First-principles data

In4Sn3Ta3S20 (Pm) by DFT (r2SCAN) (remark: the magnetic order is undecided) -> maximum atomic magnetic moment μ_max 0.14 μB, magnetic polarization J 0.01 T, absolute DOS spin polarization at EF 44 %, E(lowest non-FM order) − E(FM) 2 meV per magnetic atom